DFT results

With r2SCAN with HSE06 band edges, we obtain for the interface between IrPt and ZrO2 (remark: a learned potential made the glass; doubtful) a hole barrier of 2.87 eV. Calculations on the B2Si2O7–4H-SiC interface with r2SCAN with hybrid band edges (remark: a learned potential made the glass) yield a hole barrier of 3.48 eV. Calculations on CrTi on amorphous SiO2 with r2SCAN with HSE06 band edges (remark: a learned potential made the glass; doubtful) yield a hole barrier of 5.53 eV. With r2SCAN with hybrid band edges, we obtain for the Al0.7Sc0.3O1.5–GaN interface (remark: a learned potential made the glass) a hole barrier of 1.32 eV. With r2SCAN with HSE06 band edges, we obtain for MgNb on amorphous Al2O3 (remark: a learned potential made the glass; doubtful) a hole barrier of 5.01 eV. Calculations on ReZr on amorphous Al2O3 with r2SCAN with HSE06 band edges (remark: a learned potential made the glass; doubtful) yield a hole barrier of 4.71 eV. With r2SCAN with HSE06 band edges, we obtain for the interface between Ru3Ag and SiO2 (remark: a learned potential made the glass; doubtful) a hole barrier of 5.25 eV. Calculations on BiSc on amorphous SiO2 with r2SCAN with HSE06 band edges (remark: a learned potential made the glass; doubtful) yield a hole barrier of 5.67 eV.